DFT results

Crystal, Symmetry, Method, Remark, d ln μ/d ln V of the magnetic moment μ, Bulk modulus under hydrostatic loading [GPa]
La3Fe2B2N3, I4/mmm, DFT (r2SCAN), -, 1.26, 137
Sc2Co3Pt, R-3m, DFT (r2SCAN), -, 1.04, 149
ordered Ni3In0.5Al0.5, P4/mmm, DFT (r2SCAN), -, 1.06, 186
PdSbO4, I41md, DFT (r2SCAN), -, 0.05, 192
CuIr2O6, P321, DFT (r2SCAN), -, 1.42, 247
Tm2In, P63/mmc, DFT (r2SCAN), 4f moments left out, -0.56, 61.5
Cr2MnFeAl2, P4mm, DFT (r2SCAN), -, 1.20, 96.6
EuIr2Ge2, I4/mmm, DFT (r2SCAN), -, 0.06, 122
Ba2Ni2Zn, R-3m, r2SCAN+rVV10, -, -2.61, 23.0
filled skutterudite EuFe4Sb12, -, DFT (r2SCAN), -, 2.09, 73.4
La5Ir2Sb, I4/mcm, DFT (r2SCAN), -, 3.71, 54.1
PbCu4(AsO4)3, P-1, DFT (r2SCAN), -, 0.13, 76.0